Computed values

aqueous Si(OSiH₃)₂(OCH₃)-OSiH₃ + F⁻ reaction (Si–O cleavage, SiO₂ cluster model), explicit solvation by 3 further H2O, 1 mol dm⁻³ etchant, by an associative mechanism by PBE0-D3(BJ)/SMD//B3LYP-D4 (remark: this method missed its lab check) → Gibbs energy of the reactant complex relative to the separated reactants (25 °C) 39.7 kJ/mol, Gibbs energy of the intermediate relative to the separated reactants (adduct, 25 °C) 32.6 kJ/mol, Gibbs energy of the second transition state relative to the separated reactants (Si-O breaks, 25 °C) 88.2 kJ/mol, Gibbs energy of the product complex relative to the separated reactants (25 °C) 36.3 kJ/mol
InGaZnO₄ (amorphous, quench rate = 270 K/ps), O atom (bonded to 3 In and 1 Ga; 3.34 Å from the defect) at interstitial H (charge +1; as a hydroxyl; nearest metals Ga at 2.5 Å, Ga at 2.6 Å, Ga at 2.7 Å, In at 2.8 Å and Zn at 2.8 Å) by HSE06 on r²SCAN geometries (remark: such values missed their lab check; a learned potential made the glass) → quadrupole coupling C_Q of ¹⁷O 1.75 MHz
tetragonal (P42/nmc) Hf0.5Zr0.5O2 with Al on 3.12% of the cation sites, Y on 3.12% of the cation sites and compensating vacancies on 1.56% of the O sites, stress-free, one quasi-random Hf15Zr15AlYO63 cell by DFT (PBEsol) (remark: not checked against measurements) → computed band gap (counting any defect levels) 4.12 eV
silicon-I, point defect Nb_{Si}, q = -1, S = 2/2, without phonon–carrier scattering, n_def = 1×10²⁰ cm⁻³ by HSE06 (partly with r²SCAN force constants) + T-matrix and Boltzmann transport (remark: the same calculation in r2SCAN missed its lab check on dopants that give free carriers; leaves out scattering by the defect's spin or reorientation; from a small supercell, whose images affect the defect strongly) → mean phonon-defect scattering rate from the mass change alone (1 THz) 0.16 ns⁻¹, mean phonon-defect scattering rate from the mass change alone (1.5 THz) 0.99 ns⁻¹, mean phonon-defect scattering rate from the mass change alone (2 THz) 4.7 ns⁻¹, mean phonon-defect scattering rate from the mass change alone (3 THz) 130 ns⁻¹, mean phonon-defect scattering rate from the mass change alone (4 THz) 93 ns⁻¹, mean phonon-defect scattering rate from the mass change alone (6 THz) 51 ns⁻¹
bare TiN(100) surface, reaction HBpin → C6H12BO2* + H* (by C-H scission, on the surface's metal atoms; HBpin = pinacolborane), simulation cell cross-section 1.16 nm² by optB88-vdW//r²SCAN+rVV10 (remark: not checked against measurements) → reaction energy (from the separated reactants to the adsorbed products, with the surface annealed) -0.05 eV
amorphous In2O3, In atom (bonded to 5 O; 3.25 Å from the defect) at interstitial H (charge +1; as a hydroxyl; nearest metals In at 2.6 Å, In at 2.6 Å, In at 2.7 Å, In at 3.1 Å and In at 3.3 Å) by LAK on r²SCAN geometries (remark: such values missed their lab check, which had only other elements; a learned potential made the glass) → quadrupole coupling C_Q of ¹¹⁵In -113 MHz
m-Hf₀.₅Zr₀.₅O₂ (1̄01) slab in vacuum (P21/c, 16 cation layers), alternating Hf/Zr atomic layers, clean surfaces by r²SCAN+rVV10 (remark: not checked against measurements) → spacing between cation layers 1 and 2 (counted from the surface, mean of both faces) 1.787 Å, spacing between cation layers 2 and 3 (counted from the surface, mean of both faces) 1.938 Å, spacing between cation layers 3 and 4 (counted from the surface, mean of both faces) 1.999 Å, spacing between cation layers 4 and 5 (counted from the surface, mean of both faces) 1.956 Å, spacing between cation layers 5 and 6 (counted from the surface, mean of both faces) 1.975 Å, spacing between cation layers 6 and 7 (counted from the surface, mean of both faces) 1.973 Å
bare Mo(110) versus amorphous Ta2O5 with 4.7 OH per nm², initial uptake of Mo(CO)6 with no inhibitor, precursor at 10 Pa by transition-state theory on r²SCAN+rVV10 (no better than guessing on published processes) (remark: this method missed its lab check on sticking probabilities; first steps on ideal surfaces, not a film's selectivity; one patch of a glass that a learned potential made; the slab has a lower form; this approach missed its lab check on selectivity; uptake on Mo(110) may be too high) → log10 of the uptake rate on Mo(110) over that on Ta2O5 (150 °C) 10.3, log10 of the uptake rate on Mo(110) over that on Ta2O5 (250 °C) 9.2, log10 of the uptake rate on Mo(110) over that on Ta2O5 (350 °C) 8.4
pristine Ru(0001), C atom (in C2H4; bonded to 2 H and C, and to 2 Ru of the surface; one of 2 alike) of the adsorbed product of the step Et* → CH2=CH2* + H* (earlier: Et is adsorbed alone), coverage 0.99 × 10¹⁴ cm⁻² by RPBE ΔSCF on r²SCAN+rVV10 geometries (remark: the product may have lower forms) → core-level C 1s binding energy (from the Fermi level, calibrated to one measured line) 284.34 eV
Mo₃Al (Pm3̄n), anti-site disordering, long-range atomic order 0.75, ordered limit 1, random limit 0 by DFT (PBEsol) → density of states at the Fermi level 0.57 states/(eV atom), energy above the perfect crystal 0.108 eV/atom
alumina, Al knock-on, corundum structure, PKA coordinated by 6 O, 190-atom supercell at 0 K, recoil direction about 3° off one of its bonds, toward that neighbor, 3° from the direction to a bonded neighbor, 115° from the c axis, impact parameter 0.1 Å with the O atom 1.9 Å ahead, single trajectory, PKA energy 39.1 eV by RPBE on r²SCAN geometries (remark: not checked against measurements) → energy stored in the relaxed damage 10.92 eV
wurtzite aluminum nitride (P6₃mc), point defect Znᵢ, defect conc. 1E20/cm³, charge 0 by HSE06 (partly with r²SCAN force constants) + T-matrix and Boltzmann transport (remark: the same calculation in r2SCAN missed its lab check) → mean phonon-defect scattering rate from the force-constant change alone (2 THz) 0.43 ns⁻¹, mean phonon-defect scattering rate from the force-constant change alone (3 THz) 3.0 ns⁻¹, mean phonon-defect scattering rate from the force-constant change alone (4 THz) 85 ns⁻¹, mean phonon-defect scattering rate from the force-constant change alone (6 THz) 130 ns⁻¹, mean phonon-defect scattering rate from the force-constant change alone (8 THz) 160 ns⁻¹, mean phonon-defect scattering rate from the force-constant change alone (12 THz) 180 ns⁻¹
pristine Cu(111), C atom (bonded to 2 C and N) of intact adsorbed aniline, coverage 1.14 × 10¹⁴ cm⁻² by RPBE ΔSCF on r²SCAN+rVV10 geometries (remark: its lab check passed, but had no case like this) → core-level C 1s binding energy (from the Fermi level, calibrated to one measured line) 285.69 eV
amorphous In-Ga-Zn oxide (In:Ga:Zn = 4:2:3), In atom (bonded to 6 O; 3.61 Å from the defect) at interstitial H (charge +1; as a hydroxyl; nearest metals Zn at 2.4 Å, In at 2.5 Å, Zn at 2.5 Å, In at 2.6 Å and In at 2.6 Å) by LAK on r²SCAN geometries (remark: such values missed their lab check, which had only other elements; a learned potential made the glass) → quadrupole coupling C_Q of ¹¹⁵In 113 MHz
non-crystalline HfO₂ with 6.7 surface OH groups per square nanometer, reaction O-H* + HfCp(NMe2)3 → O-Hf(C5H5)(NMe2)2* + HNMe2 (HfCp(NMe2)3 = (cyclopentadienyl)tris(dimethylamido)hafnium) at a full inhibitor layer of methanethiol (bound by MeSH + OH* → CH3S* + H2O; 3.3 per nm²), 1.19 nm² supercell, gas pressure 10 Pa by transition-state theory on r²SCAN+rVV10 (remark: not checked against measurements; a spectator ligand has slipped on or left its metal; one patch of a glass that a learned potential made; the top may be a constrained point on the way into the layer; with estimated vibrations) → log10 of the prefactor of the reaction from the adsorbed state in s⁻¹ (250 °C) 8.1, log10 of the rate constant of the reaction from the adsorbed state in s⁻¹ (250 °C) -8.6
Sn(NMe2)4 adsorbed on α-cristobalite SiO2(101) with 4.9 single silanols per nm², intact molecule, surface coverage 0.61 nm^-2 by r²SCAN+rVV10 → net Bader charge on the adsorbate 0.19 e, vacuum level shift on adsorption -1.18 eV